Simulation summary

calcium copper phosphide (CaCuP) (space group P63/mmc), Pb atom occupying a Cu lattice site (PbCu), 1 in 8; SCAN (remark: doubtful: it includes the strain energy of another functional's geometry); substitution energy E_sub: 2.73 eV
Cd2 Cl1 P1 (space group P3m1), two-dimensional crystal, 1 layer; r2SCAN+D3(BJ); theoretical band gap: 0.15 eV